formula  case  functional  remark  result
formation of SiOC(CF3)(CHC(CF3)(O))* and CH3* from Si(CH3)(OC(CF3)(CHC(CF3)(O)))* on the (0001) surface of ruthenium  -  rev-vdW-DF2  not checked against measurements  Δ_rE for separately adsorbed species 0.28 eV
amorphous InGaZnO4 (cooled at 3 K/ps)  O atom (bonded to 2 Ga and 1 Zn at 1.84 to 2.05 Å), defect-free, quenched sample 4  r2SCAN meta-GGA  such values missed their lab check; a learned potential made the glass  C_Q (e²qQ/h) of ¹⁷O 5.06 MHz; quadrupolar asymmetry 0.54
HCHO adsorbed on the Ir (111) facet  -  detailed balance with unit sticking on rev-vdW-DF2  this method missed its lab check on binding energies; some starts fell apart, so it may be short-lived  log10(k_d/s⁻¹) for desorption at 200 °C 7.0; log10(k_d/s⁻¹) for desorption at 300 °C 8.8; log10(k_d/s⁻¹) for desorption at 400 °C 10.0
removal of one neutral OH fragment from the free Hf(OH)2⁻ ion to leave Hf(OH)⁻  -  ωB97M-V//ωB97X-D3(BJ)  not checked against measurements; an electronic state is unsure  reaction energy for dissociation at 0 K 5.87 eV